Calculated properties

reaction Hf(NH3)CpCl* → Hf(NH2)CpCl* + H* on Hf/N-terminated HfN(100) by rev-vdW-DF2 (remark: the barrier may be too low, as DFT didn't follow the whole path) => N-H distance in the transition state (breaking bond) 1.36 Å, magnitude of the transition state's imaginary frequency (rigid slab) 1306 cm-1, net Bader charge on the adsorbate in the transition state -0.63 e, zero-point correction to the forward barrier -0.24 eV